(010)-oriented GaAlAsP surface (space group Cm), 17.7 Å film / r2SCAN / surface formation energy 0.88 J/m2
(100)-oriented ThCu<sub>2</sub>Si<sub>2</sub> surface (space group I4/mmm), 8.2 Å film / r2SCAN+D3(BJ)-ATM / surface formation energy 1.93 J/m2
chromium mononitride (space group P-6m2) / vdW-DF-C09 / calculated band gap E<sub>g</sub> 0.00 eV
moly disilicide, (100) film, about 8 Å thick, with V for the outermost Mo / PBEsol / E<sub>vac</sub> − E<sub>F</sub> 4.70 eV
(010)-oriented Hf<sub>2</sub>TiN<sub>3</sub> surface (space group Immm), 4.5 Å film / r2SCAN+rVV10 / electronic density of states near the Fermi level (within about 0.2 eV) 0.547 states/eV per atom
(10-10)-oriented Zr<sub>2</sub>CN surface (space group R-3m), 4.7 Å film / PBE (remark: doubtful: it includes the strain energy of another functional's geometry) / surface formation energy 3.25 J/m2
zinc aluminate spinel (space group Fd-3m), neutral missing Zn atom, 28-atom cell / PBEsol+D3(BJ) / net spin magnetic moment per cell 2 Bohr magnetons / maximum atom-resolved spin moment 0.451 Bohr magnetons
Mg<sub>2</sub>Hf<sub>2</sub>ZrTiO<sub>10</sub> (space group Cm) / MACE-MPA-0 (machine-learned potential) / volume per atom 13.2 Å³ per atom
Al<sub>2</sub>SeS, substitutional I on the Se site in a sheet, 1 in 9 / TPSS (remark: doubtful) / E<sub>vac</sub> − E<sub>F</sub> 4.16 eV
(11-20)-oriented MgRuN<sub>2</sub> surface (space group R3m), 9.8 Å film / BLYP (remark: doubtful: the gap is so narrow that the bands may be crossed or inverted) / calculated band gap E<sub>g</sub> 0.11 eV
W<sub>2</sub>Se<sub>3</sub>Te (space group Cm), neutral antisite Te on the W sublattice (site 2 of 3), 24-atom cell / rVV10 / average outward relaxation of the first-neighbor shell around the defect 0.252 Å / max. displacement of host atoms 0.579 Å
tetrapalladium sulfide (space group P-42<sub>1</sub>c), substitutional Se on the S site, 1 in 8 / PBE / electronic density of states near the Fermi level (within about 0.4 eV) 0.618 states/eV per atom
dipalladium silicide (space group P-62m) / PBEsol / electronic density of states near the Fermi level (within about 0.2 eV) 0.236 states/eV per atom
(100)-oriented YCuCoP<sub>2</sub> surface (space group I-4m2), 7.7 Å film / PBE / E<sub>vac</sub> − E<sub>F</sub> 3.82 eV
(001)-oriented tungsten digermanide surface (space group I4/mmm), 16.6 Å film / revPBE / electronic density of states near the Fermi level (within about 0.2 eV) 0.637 states/eV per atom
Ti<sub>4</sub>Ta<sub>2</sub>NbMoC<sub>8</sub> (space group Pm) / LDA (remark: doubtful: it includes the strain energy of another functional's geometry) / enthalpy of mixing ΔH<sub>mix</sub> from the R3m end members Ti<sub>2</sub>TaNbC<sub>4</sub> and Ti<sub>2</sub>TaMoC<sub>4</sub> -0.349 meV per atom
cubic barium tin oxide, substitutional vanadium on the Sn site, 25% V / PBE / net spin magnetic moment per cell 1 Bohr magnetons / maximum atom-resolved spin moment 1.102 Bohr magnetons
CdHg3Zn4Se8 (space group R3m) / PBE / K<sub>0</sub> 48 GPa
(110)-oriented MoSi2-type Ti<sub>2</sub>Zn surface, 10.6 Å film / RPBE / electronic density of states near the Fermi level (within about 0.2 eV) 1.339 states/eV per atom
SnGeO4 (space group Cmmm), (010) surface, 9.8 Å film / MACE-MPA-0 (machine-learned potential) / surface formation energy 1.09 J/m2
CoSn2 (space group I4/mcm), (101) surface, 10.2 Å film / r2SCAN / surface formation energy 0.78 J/m2
MoRu (space group P-6m2), (11-20) surface, 8.3 Å film / PBE / E<sub>vac</sub> − E<sub>F</sub> 4.16 eV
(10-10)-oriented RbZnBr<sub>3</sub> surface (space group P6<sub>3</sub>/mmc), 19.1 Å film / PBEsol / electron affinity (EA) 2.53 eV
(110)-oriented CuAu-type NaBi surface, 7.3 Å film / PBE / surface formation energy 0.39 J/m2